the aqueous deprotonation with ligand loss [Sr(C2H3O2)(H2O)8]⁺ → [Sr(C2H3O2)(OH)(H2O)6] + H2O + H⁺ (ligand, in any protonation state: acetate) was studied in LC-ωPBE-D3(BJ)/SMD//B3LYP-D4 with no outer waters and a literature proton hydration energy (remark: the same calculation in ωB97M-V/SMD missed its lab check; the method's mean absolute error on like measurements is 4.1 log units), where its ionisation constant pKa at 25 °C equals 16.9.